DFT results

Task: estimate the r²SCAN (on a learned potential's structures, which DFT didn't relax again where its forces were small, with any size correction from that potential's own relaxations) result for Gd2SrO4 (space group Pnma) (remark: here with no correction for the supercell's size).
Answer: Em (H_i, 3D) 0.974 eV

Task: estimate the DFT-HSE06 result for KCdN3O6 (space group R3).
Answer: computed smallest direct gap 4.08 eV

Q: What does DFT-r2SCAN give for CuNd3Ge3 (20-1) (space group C2/m)?
A: The surface energy is 0.78 J m-2.

Task: estimate the DFT-r2SCAN result for Pt2Sn3 (space group P63/mmc).
Answer: net magnetic moment μ 0.00 μ_B/atom

Task: estimate the DFT-r2SCAN result for BeBaSiO4 (space group Cm).
Answer: formation energy from the elements -3.18 eV atom⁻¹

Task: estimate the DFT-r2SCAN result for Pd2KSe3 (space group P-3m1).
Answer: average volume per atom 25.8 Å^3/atom

Q: What does DFT-r2SCAN give for Ti3O (space group P-31c)?
A: The mass per unit volume is 4.91 g/cc, the decomposition energy ΔEd (compound minus competing phases) is 6 meV atom⁻¹, the cohesive energy (E_coh) is 5.75 eV atom⁻¹ and the total DOS at the Fermi energy is 0.53 per eV per atom.

Task: estimate the DFT-r2SCAN result for Bi2PrO4Br (space group P4/mmm) (remark: 4f moments left out).
Answer: net magnetic moment μ 0.00 μ_B/atom

Task: estimate the DFT-r2SCAN result for Nb2TiO6 (21-31) (space group P321).
Answer: surface energy 1.12 J m-2

Q: What does r²SCAN+rVV10 give for PrNaTe2 (100) (space group Fd-3m) (remark: 4f levels left out)?
A: The E_vac − E_VBM is 5.09 eV.

Q: What does DFT-r2SCAN give for the (211) surface of B2 AuZn (space group Pm-3m)?
A: The work function φ is 4.72 eV.

Task: estimate the DFT-r2SCAN result for Nd5AsSe5 (space group C2/m).
Answer: bulk modulus 63 GPa

Q: What does DFT-r2SCAN give for WIn3Bi12O28 (space group P1)?
A: The mass per unit volume is 8.84 g/cc, the decomposition energy ΔEd (compound minus competing phases) is 42 meV atom⁻¹ and the cohesive energy (E_coh) is 4.17 eV atom⁻¹.

Task: estimate the r²SCAN+rVV10 result for In4PtLi (space group I4/mcm).
Answer: bulk modulus 71 GPa

Task: estimate the DFT-r2SCAN result for AgC3O5N5 (space group P2_1/c).
Answer: shear elastic modulus 7 GPa and Young's modulus of elasticity 17 GPa

Task: estimate the r²SCAN+rVV10 result for Zr5Te4 (space group I4/m).
Answer: bulk modulus 76 GPa